r²SCAN predicts that wurtzite-derived WZn3N4 has an electronic permittivity by r2SCAN of 6.35. r2SCAN+rVV10 gives stannite-type CdCu2SiTe4 a shear modulus of 24 GPa and a Young's modulus of 62 GPa. r²SCAN gives the (111) surface of Ta3Zn3C [Fd-3m] (remark: on the Zn side of (111), next to Ta) a barrier to splitting adsorbed H2O in r2SCAN of 0.40 eV and a transition-state energy for splitting H2O in r2SCAN of -0.59 eV. r²SCAN predicts that cubic GaTa [P2_13] has an energy of formation of -0.07 eV/atom. r²SCAN gives rhombohedral NiFe53 [R32] a calculated band gap of 0.00 eV. DD-r2SCANH with spin-orbit coupling predicts that CuC3H6S3I [P-1] has a calculated band gap of 2.96 eV. r²SCAN predicts that orthorhombic IrSm3 [Pnma] (remark: 4f moments left out) has a net moment of 0.08 μB/atom. HSE06 predicts that monoclinic Ti2Si2O7 [C2/m] has a calculated least direct gap of 3.20 eV. r²SCAN predicts that the (331) surface of L21 MnFe2Si has a work function of 4.24 eV. r²SCAN predicts that monoclinic Zn3Li2Ge6O16 [P2_1] has a density of 5.43 g/cm³, an energy above competing phases of 5 meV/atom and a cohesive energy of 4.70 eV/atom. r2SCAN+rVV10 gives the (13-1) surface of MgGa2Te2Se2 [C2] a surface energy of 0.58 J/m2. r²SCAN predicts that the (210) surface of tetragonal SnCa2O4 [P4_122] has an adsorption energy of whole H2 in r2SCAN of -0.14 eV.